DFT results

DD-r²SCAN predicts that a defect pair of silicon-site vanadium and a hydrogen interstitial defect in 4H-CSi in No. 186 (Si(k) site, total magnetization 0 μ_B (q = +2) and 1 μ_B (q = +1)) has a charge-state transition level (2+/+) referenced to the VBM of 0.78 eV and a charge-state transition level (2+/+) under the CBM of 2.73 eV.
r²SCAN+rVV10 on rev-vdW-DF2 geometries gives an ordered monolayer of the amine C18H39N (R-NH2 → RNH2*, R = octadecyl) on bare Ir(111) surface (surface density 3.93 molecules per nm², 1 in each cell) (remark: not checked against measurements; a thicker slab probably binds a little more strongly) a ΔE_rxn per molecule (vs uncoated surface + gas, negative if favourable) of -2.85 eV.